Computed values

Al3CuIrNi (P4mm); r²SCAN+rVV10; formation enthalpy: -0.6 eV per atom
rhombohedral Ni3Se2 (R32); WC; formation enthalpy: -0.2 eV per atom [experimental value: formation enthalpy = -179.5 kJ/mol (298.15 K, direct reaction calorimetry)]
Ir2RuW (I4/mmm); SOGGA; formation enthalpy: -0.2 eV per atom
HfVSi2C4 (P3m1); HSE06; formation enthalpy: -0.1 eV per atom